Computed values

DFT-HSE06 predicts that CoFeB<sub>2</sub> (P2<sub>1</sub>/m, monoclinic) (P21/m atomic arrangement with 60% mixed pairs) has a total magnetic moment per atom of 0.73 Bohr magnetons per atom.
DFT-PBEsol predicts that Pb<sub>5</sub>CoGd (P4/mmm, tetragonal) ((001) in-plane biaxial strain of +2%, no out-of-plane cell relaxation) has a total magnetic moment per atom of 1.11 Bohr magnetons per atom.
DFT-PBEsol gives Ni<sub>9</sub>Rh<sub>2</sub>Cr (P4/mmm, tetragonal) a total magnetic moment per atom of 0.25 Bohr magnetons per atom.
MS-B86bl gives Bi<sub>4</sub>CrTe<sub>7</sub> (C2/m, monoclinic) a total magnetic moment per atom of 0.33 Bohr magnetons per atom.